Calculated properties

Within r2SCAN+rVV10 with HSE06 band edges, F on Se's site in Cs2Ac2ZrSe6 [C2/m] (site 8j at 0.21 0.15 0.69) (remark: further charges may be stable) is found to have a ZPL for capture of a valence-band hole (initial charge state 0) of 2.32 eV, a d_FC (hole capture, initial charge state 0) of 0.47 eV, an average vibrational quantum for hole capture by a center of charge 0 of 20 meV, a Huang–Rhys factor (lower bound) for hole capture in the 0 charge state of 23.7, a classical nonradiative hole-trapping barrier (defect charge 0 before capture) of 1.78 eV and a free-to-bound emission peak (radiative hole capture, initial q = 0) of 1.84 eV.
Within r2SCAN+rVV10 with HSE06 band edges, a Mg_As center in α-As2Te3 (Wyckoff position 4i (0.29, 0, 0.86), at the chemical potential limit that most favours the defect) is found to have a ΔH_f (E_F = E_VBM + E_g/2) of 0.39 eV.
Within r2SCAN meta-GGA, a V_Ca⁰ center in Ca2NiN2 [#139] (under calcium-rich conditions) is found to have an energy of formation with atoms fixed at their unrelaxed positions of 6.73 eV and a change in total magnetization of 0.0 μB.
CaLaRh2N2(101) surface [#115] (Rh-terminated, with Ca beneath and, on the other side, La-terminated, with RhN2 beneath) was studied in r2SCAN meta-GGA, where its γ_avg equals 1.38 J m⁻² and its average isotropic surface stress (positive = tensile) equals 1.5 N/m.
Y4GeO8(110) surface [#62] (YO-terminated, with O beneath) was studied in r2SCAN meta-GGA, where its outward shift δz of outer O atoms with respect to mid-slab equals -0.29 angstrom and its outward shift δz of outer Y atoms with respect to mid-slab equals -0.15 angstrom.
The (Al_Hf + C_O) complex in HfZrO4 [#7] (ordered alloy) was studied in HSE06 hybrid DFT, where its magnetic moment (q = +3) equals 0 μB, its magnetic moment (q = 0) equals 1 μB and its magnetic moment (q = -3) equals 0 μB.
A V_Zr center in Sc3In3ZrSe8 [#166] was studied in r2SCAN+rVV10 with HSE06 band edges (remark: further charges may be stable), where its (0/-) CTL above the VBM equals 0.00 eV, its (0/-) CTL below the CBM equals 0.29 eV, its (-/2-) CTL above the VBM equals 0.01 eV, its (-/2-) CTL below the CBM equals 0.28 eV, its (2-/3-) CTL above the VBM equals 0.03 eV and its (2-/3-) CTL below the CBM equals 0.26 eV.
O vacancy in zircon-type ScPO4 [I41/amd] (in the growth that favours it most) was studied in r2SCAN with HSE06 band edges, where its ΔH_f (E_F = E_VBM + E_g/2) equals 1.31 eV.